At the rev-vdW-DF2 level, substitutional Pt on the Mo site with an adjacent H adatom in freestanding single-layer 2H-MoS₂ (remark: a lower bound, as the guest's own compounds aren't counted; not checked against measurements) shows a formation energy when neutral (Mo-rich, with Pt from fcc Pt and H from H2 gas) of 4.41 eV and a formation energy when neutral (S-rich, with Pt from fcc Pt and H from H2 gas) of 1.73 eV.
According to GGA-PBEsol, CaF2 (Fm-3m) (fluorite-type structure, in tension along [100], other stresses relaxed) (remark: not checked against measurements; in r2SCAN an instability sets in before the peak) has an engineering strain corresponding to the ideal tensile strength of 50 %.
According to rev-vdW-DF2, the band of the antisymmetric N-H stretch of weakly hydrogen-bonded NH2 bonded to Al (4 modes per cell) at the reacting site after the step N-H* + MoO2Cl2 → N-MoO2Cl* + HCl on NH₂/H-terminated AlN(101̄0) (one NH₂ on each surface Al, one H on each surface N) (cell area 0.9 nm²) (remark: the product may have lower forms) has an intensity-weighted average harmonic wavenumber of 3417 cm⁻¹.
At the RPBE//rev-vdW-DF2 level, the surface reaction Ti(C₂H₅)F₃* → Ti(C₂H₄)F₃* + H* on the Al-terminated γ-TiAl(110) surface (remark: this method puts whole depositions too far uphill) shows a reaction energy for separately adsorbed reactants and products of 0.40 eV.
According to HSE06 on r2SCAN geometries, an O atom (neighbours In at 2.09 Å (which has 4 O), Zn at 2.13 Å (5 O), In at 2.14 Å (4 O), Zn at 2.15 Å (4 O); 3.6 Å from the defect) at an O vacancy (charge +1; the missing O was bonded to 1 In, 1 Ga and 1 Zn; nearest metals In at 1.8 Å, Zn at 2.1 Å, Ga at 2.8 Å, In at 3.0 Å and Ga at 3.3 Å) in amorphous InGaZnO4 of low density (5.24 g/cm³) (remark: a learned potential made the glass; this form is never the stable one in HSE06) has an atomic s spin population ρs in the PAW sphere of 0.007 electrons and a p component of the local spin magnetization in the PAW sphere of 0.052 electrons.
At the HSE06 (partly with r2SCAN force constants) + T-matrix and Boltzmann transport level, In-site Mg in bixbyite indium(III) oxide (In position of site symmetry C2, defect charge +1, defect density 1E20/cm³, electron-phonon scattering not included) (remark: the same calculation in r2SCAN missed its lab check on dopants that give free carriers) shows a κL (300 K, defect mass perturbation only) of 12.3 W/(m·K).
At the ωB97X-D3(BJ) level, the gas-phase reaction Ru(chd)(CO)2 + Si(OH)(CH3)(OSiH3)2 → RuH(OSi(CH3)(OSiH3)2)(chd)(CO)2 (second reactant: a molecular model of a silanol beside a methyl; surface modeled: a low-k organosilicate; chd: 1,3-cyclohexadiene) shows an activation entropy at 298 K and 1 bar relative to the separated reactants on the singlet surface of -220.5 J/(mol K) and a ZPE contribution to ΔH‡ relative to the separated reactants on the singlet surface of -5.7 kJ/mol.
At the r²SCAN level, a Ga atom (bonded to 4 O; 3.74 Å from the defect) at an O vacancy (charge 0; the missing O was bonded to 3 Ga; nearest metals Ga at 1.5 Å, Ga at 1.6 Å, Ga at 2.2 Å, Ga at 3.4 Å and Ga at 3.7 Å) in amorphous gallium-zinc oxide (5:1 Ga:Zn) (remark: not checked against measurements; a learned potential made the glass; with the core hole its sign may differ) shows an initial-state contribution to the Ga 1s binding energy shift from the average over Ga atoms in the defect-free film of 0.09 eV and an initial-state Ga 1s core-level binding energy shift relative to the same atom in the defect-free structure of -0.07 eV.
At the HSE06-D3(BJ)//r2SCAN+rVV10 level, the reaction O-H* + Ru(tmm)(CO)3 → O-Ru(CO)3(tmm·H)* (Ru(tmm)(CO)3 = tricarbonyl(trimethylenemethane)ruthenium) at a full inhibitor layer of butylphosphonic acid (bound by BuPO3H2 + OH* → PC4H10O3* + H2O; 3.3 per nm²), less one molecule per cell, on amorphous HfO₂ surface bearing 6.7 OH groups per nm² (1.19 nm² supercell) (remark: not checked against measurements; from a constrained structure, not a true saddle; one patch of a glass that a learned potential made; the true top may be higher) shows a TS energy relative to separated reactants of 0.34 eV, a reaction barrier from the adsorbed state of 1.19 eV and an ETS(inhibited) − ETS(uninhibited), each at its best site of -0.05 eV.
At the LAK on r2SCAN geometries level, a Ga atom (bonded to 5 O; 3.76 Å from the defect) at interstitial H (charge +1; as a hydroxyl; nearest metals Zn at 2.5 Å, Zn at 2.5 Å, Zn at 2.7 Å, Zn at 2.9 Å and Zn at 3.2 Å) in amorphous gallium-zinc oxide (1:2 Ga:Zn) (remark: such values missed their lab check; a learned potential made the glass; includes a lasting rearrangement of the glass) shows a C_Q (e²qQ/h) of ⁷¹Ga of -10.9 MHz.
At the HSE06 on r2SCAN geometries level, an O atom (bonded to 2 Ga and 1 Zn; 3.10 Å from the defect) at an O vacancy holding one H (charge -1; as H on metal; the missing O was bonded to 1 In and 2 Ga; nearest metals Ga at 1.9 Å, In at 2.5 Å, Ga at 2.7 Å, In at 3.0 Å and In at 3.6 Å) in amorphous indium gallium zinc oxide with an atomic ratio of In:Ga:Zn = 1:2:1 (remark: such values missed their lab check; a learned potential made the glass; metals trap two of the electrons, and in HSE06 such forms are almost never as stable as charge +1; includes a lasting rearrangement of the glass) shows an oxygen-17 quadrupolar coupling C_Q of 5.58 MHz.
According to PBEsol on HSE06 geometries, substitutional Ga complexed with substitutional Ga in silicon (Si) (charge -1, spin 1/2, about D3d symmetry, nucleus: Ga with 3 Si at 2.38 Å and 1 Ga at 2.59 Å, part of the defect and with the most spin, mean of 2 alike) (remark: the isotropic part lacks core polarization) has a ⁶⁹Ga isotropic hyperfine coupling of 49.1 MHz and an axial hyperfine coupling constant b of ⁶⁹Ga (with A∥ = a + 2b) of 62.5 MHz.
According to rev-vdW-DF2, subsurface interstitial H under the Al/Rh-terminated RhAl(110) surface (the most weakly bound atom of an adsorbed layer of 10.6 H atoms/nm² (8 per cell), with the others left on the surface, most stable site up to 2.15 Å deep) has a Δr_max of the host atoms (due to all H in the cell) of 0.20 Å and an energy cost of the host-lattice distortion caused by all H atoms in the cell together of 0.57 eV.
According to r²SCAN, one Cl atom replacing one O atom in amorphous In-Ga oxide (In:Ga atomic ratio 1:5) (charge -1, as a chloride ion, with two electrons trapped near it, with Cl bonded to Ga at 2.32 Å, Ga at 2.32 Å) (remark: a learned potential made the glass; in a larger cell the conduction band may take its electrons) has a highest harmonic wavenumber of the defect with the host atoms frozen of 324 cm⁻¹ and a Bader partial charge on that chlorine of -0.63 e.
At the r2SCAN+rVV10 level, a surface Ir atom (bonded to 9 Ir, and to Cl and Mo of the adsorbate; 0.1 Å above the adsorbate-free surface's top heavy atom) beside intact adsorbed MoO2Cl2 on adsorbate-free Ir(111) (surface coverage 0.98 nm⁻²) (remark: partly dissociated, with a bond stretched by over 18%; at best metastable, as a reacted form is lower) shows a minimum Ir–Ir bond length of 2.68 Å, a longest Ir–Ir bond length of 2.86 Å, an Ir(surface)-Cl(adsorbate) bond distance of 2.44 Å and an Ir(surface)-Mo(adsorbate) bond distance of 3.03 Å.
According to r²SCAN, an interstitial O₂ molecule in amorphous In-Ga-Zn oxide (In:Ga:Zn = 3:1:1) (site beside a cavity, triplet O₂ when q = 0, no metal–O bond at either end) (remark: a learned potential made the glass; not checked against measurements, and a related check on crystals missed; one site in one model; includes a lasting rearrangement of the glass) has an effective Hubbard correlation energy U of the defect of 0.10 eV.
According to r2SCAN+rVV10, the reaction Si-C + NH3 → Si-NH2 + H-C of one molecule with one Si-C bond in hydrogenated amorphous silicon carbide (SiC:H) with 42% H (modelled as Si40C44H60) (at one 1.88 Å bond picked as typical, with the attacked Si bonded to 4 C, and the leaving C to 2 H and 2 Si at angles of 107°, 108° and 111° to the bond) (remark: this method missed its lab check on reaction energies; the glass is a bond-switching model) has a reaction energy relative to the gas-phase molecule and the pristine glass (negative = exothermic) of 1.23 eV.
According to optB88-vdW//rev-vdW-DF2, SiH₃OH on tetragonal WSi₂(112) with Si termination (remark: the same calculation in rev-vdW-DF2 missed its lab check) has an adsorption energy E_ads (negative = bound) of -0.61 eV and a reaction energy to form it from the gases H₂O, SiH₄ and H₂ of -1.29 eV.
According to DD-r2SCAN, O-site S in monoclinic zirconium dioxide (P2₁/c, No. 14) (oxygen site having 3 zirconium neighbours, mean distance 2.09 Å, excess of spin-up over spin-down worth 1 μB at charge +5 and 0 μB at charge +4, charge +4 relaxed to a metastable form) (remark: it has rearranged away from the named sites; one charge is never the lowest (negative U); an unsure charge correction; such values missed their lab check) has a vertical luminescence energy for conduction-band electron capture, initial defect charge +5 of 3.85 eV.
At the r²SCAN level, R3m-structured InGaZnO₄ with 4.9×10²⁰ Zr atoms per cubic centimeter in place of 4% of its Ga atoms (Ga and Zn on separate crystal planes, periodically arranged neutral dopants, cell fixed to the undoped r2SCAN one, spin-orbit interaction omitted) (remark: not checked against measurements) shows a Fermi level position with respect to the conduction band edge (EF − Ec) of 0.771 eV.
At the DD-r2SCAN level, an interstitial H atom complexed with an As antisite on the B site in zinc-blende boron arsenide (most favourable atomic arrangement for each defect charge) (remark: not checked against measurements) shows a relaxation volume ΔV_rel of the 0 charge state of 20.3 Å^3, a slope of the defect formation energy versus biaxial strain in the (001) plane (tensile positive) for charge state 0 of -282 meV/%, a minimum ∂E_form/∂ε over orientations, uniaxial tension along [110] with lateral relaxation, charge state 0 of -153 meV/% and a strain sensitivity of the defect formation energy under [110] uniaxial tensile stress, signed maximum over orientations (q = 0) of -124 meV/%.
At the r²SCAN level, Lu-substituted wurtzite Al₀.₈₃Sc₀.₁₇N (12.5% cation-site substitution) (unstressed, disorder represented by a single Al₃₄Sc₈Lu₆N₄₈ quasirandom cell) (remark: the same calculation in r2SCAN+rVV10 missed its lab check) shows a thickness coupling coefficient kt² of 16.2 %.
At the RPBE//rev-vdW-DF2 level, BO* dissociation to B* and O* on the W(110) surface (remark: not checked against measurements) shows a reaction energy for separately adsorbed reactants and products of -0.37 eV.
According to r2SCAN+rVV10//rev-vdW-DF2, the reaction MoF5(g) + 13/4 SiH4(g) → MoSi2(s) + 5/4 SiF4(g) + 13/2 H2(g) (remark: this method missed its lab check, putting depositions too far uphill) has a ZPE-uncorrected reaction energy (electronic energies only) of -7.91 eV, a ΔG_rxn (200 °C, each gas at 1 bar) of -9.42 eV, a ΔG_rxn (300 °C, each gas at 1 bar) of -9.70 eV and a ΔG_rxn (400 °C, each gas at 1 bar) of -10.00 eV.